compound & space group & system & functional & remark & result \\
\hline
Ir7Al & Fm-3m, no. 225 & Sn_{Al}, 1 in 4 & DFT-HSE06 & - & energy of substitution 1.92 eV \\
Ag6Al & R-3 & - & MS0 & doubtful: it includes the strain energy of another functional's geometry & enthalpy of formation -0.08 eV per atom \\
HgZn4Te5 & I-4m2, no. 119 & - & DFT-r2SCAN & - & orientationally averaged effective hole mass (harmonic average) 0.201 mₑ \\
D019 WCo3 & P63/mmc, no. 194 & Ir_{W}, 1 in 6 & DFT-PBEsol & - & a-axis length 5.047 Å; unit-cell parameter c 4.044 Å; mean dopant-site bond length (CN = 12) 2.509 Å; volume change per atom 0.011 % \\
BaTaRuAs2 & I-4m2, no. 119 & - & MS0 & - & DOS within ~0.4 eV of E_F 0.470 states/eV per atom \\
Ti2WMoS8 & Pmm2 & neutral Mo-on-Ti antisite (site 1 of 2), 24-atom cell & r²SCAN+D3(BJ) & - & DOS within ~0.4 eV of E_F 0.472 states/eV per atom \\
AgRu & R-3m & (11-20) surface, 9.5 Å film & DFT-PBEsol & - & DOS within ~0.2 eV of E_F 1.401 states/eV per atom \\
Co5Pd3 (11-20) & P3m1, no. 156 & 3.9 Å film & DFT-PBEsol & - & nearest-neighbor distance averaged over all atoms 2.365 Å; vertical distance between the film's topmost and bottommost nuclei 2.760 Å; shortest interatomic distance 2.194 Å \\
Hf5CN4 (100) & C2/m, no. 12 & 18.5 Å film & BEEF-vdW & - & work function φ 4.12 eV \\
IrSn2 & Fm-3m & Co substituting for Ir, 1 in 8 & DFT-PBEsol & - & energy of substitution 0.61 eV \\
roterbärite (CuPdBiSe3) & - & (001)-oriented surface, 13.3 Å film & DFT-HSE06 & - & EA 4.22 eV \\
Ta2V2Cr7WMo4 & I-42m, no. 121 & - & MACE-MPA-0 (machine-learned potential) & - & polycrystalline transverse sound velocity 3.014 km s⁻¹; elastic-constant Debye temperature T_D 416.7 K \\
Zr6CuTe2 & P-62m, no. 189 & - & DFT-PBEsol & - & DOS within ~0.2 eV of E_F 0.562 states/eV per atom; shear modulus (VRH average) 61.22 GPa; Young's modulus (Voigt–Reuss–Hill average) 157.6 GPa; C11 208.4 GPa; C12 87.86 GPa; C13 85.59 GPa \\
Ge2Si5C5 & P3m1 & neutral Ge vacancy (3-fold site), 48-atom cell, from the pure elements & PET-OMAD-S (machine-learned potential) & - & formation energy 5.82 eV \\
CoPt7Ge4 & Pm, no. 6 & - & SOGGA & - & DOS within ~0.4 eV of E_F 0.372 states/eV per atom \\
Ta3Au (110) & P4/mmm, no. 123 & 9.5 Å film & EAM (force field) & - & surface energy γ 1.61 J m⁻² \\
Hf2VN3 (10-10) & P-3m1, no. 164 & 8.1 Å film & DFT-HSE06 & doubtful: it includes the strain energy of another functional's geometry & surface energy γ 2.37 J m⁻² \\
Ba2HgS3 & Pnma, no. 62 & - & DD-r²SCANH & - & calculated largest energy gap near the Fermi level 2.785 eV; calculated electronic gap between occupied and empty levels 2.785 eV \\
AgAlSnSe4 & Imma, no. 74 & Hg_{Al}, 1 in 4 & PBEsol+D3(BJ) & - & calculated electronic gap between occupied and empty levels 0.000 eV \\
IrCu & - & (100) thin film, about 11 Å thick ({111} on the underlying cubic axes), with Ag for the outermost Cu & DFT-HSE06 & - & calculated bandgap 0.00 eV \\
ScRh2NiB & P4/mmm, no. 123 & Ru_{Rh}, 1 in 12 & mBEEF & doubtful: it includes the strain energy of another functional's geometry & energy of substitution 0.88 eV \\
YCuIn5 & P4/mmm, no. 123 & neutral In_{Y}, 28-atom cell & DFT-HSE06 & - & DOS within ~0.4 eV of E_F 0.372 states/eV per atom \\
Cd2Pb3Sn3S8 & Pmm2, no. 25 & - & DFT-r2SCAN & - & energy relative to the composition-weighted average of Pb5Sn3S8 and Cd5Sn3S8 in their Pmm2 forms 18.33 meV/atom \\
Al2Ge2O7 & C2/c, no. 15 & - & DFT-PBEsol & - & enthalpy of formation -2.28 eV per atom \\